* elementary step C2H5* + O* → CH3CH* + OH* on Mo(111): optB88-vdW//rev-vdW-DF2 (remark: the same calculation in rev-vdW-DF2 missed its lab check) activation barrier with respect to the separately adsorbed reactants 1.18 eV